[r²SCAN] Nb₃Ba₂KO₉ [P3̄m1], (101̄1) surface: E_surf = 1.5 J m-2
[r²SCAN] ZrOS [P213], (110) surface: E_surf = 0.9 J m-2
[r2SCAN+rVV10] CaGe₂O₅ [P1̄], (110) surface: E_surf = 0.9 J m-2
[r²SCAN] Y₃CBi [Cmcm], (010) surface: E_surf = 0.9 J m-2
[r²SCAN] Nb₂ZrZnO₈ [C2/c], (010) surface: E_surf = 0.6 J m-2
[r²SCAN] TaNiO₄ [I4₁md], (301) surface (remark: may be polar): E_surf = 1.1 J m-2
[r²SCAN] Be₃SrO₄ [P6̄2c], (101̄3) surface: E_surf = 1.4 J m-2
[r2SCAN+rVV10] Be₂GeSiP₄ [I4̄], (100) surface: E_surf = 1.4 J m-2
[r²SCAN] orthorhombic Y2TiO5 [Pnma], (110) surface: E_surf = 1.1 J m-2
[r²SCAN] Cu6ZnFe2Si3S12 [I-4], (110) surface: E_surf = 0.7 J m-2
[r²SCAN] Cd₂CuCa [Cmcm], (131) surface: E_surf = 0.9 J m-2
[r²SCAN] Ta2Co3Si [P63/mmc], (20-21) surface: E_surf = 2.9 J m-2